We ran LDA on the (110) surface of YPtPdIn (F-43m) (11.8 Å film) and found that its computed band gap is 0.0 eV.